Simulation summary

formula, case, method, remark, "energy required for removal at the least strongly held site found, any ligands being taken from the surface [eV]"
"I-adsorbed Nb(110) (θ = 9.8 I/nm², initially adsorbate-free surface)", "removal of one surface atom as NbI5(g), 0.92 nm² cell", RPBE//r2SCAN+rVV10, "not checked against measurements; a rebuilt layer, which a real surface needn't reach; an upper bound", 0.92
"tungsten (110) surface with a half-monolayer (2×1) oxygen overlayer in threefold hollow sites, after adsorption of 10.6 fluorine atoms per square nanometer", "removal of one surface atom as WOF4(g), 1.13 nm² cell", r2SCAN+rVV10, "not checked against measurements; a rebuilt layer, which a real surface needn't reach; an upper bound", 0.93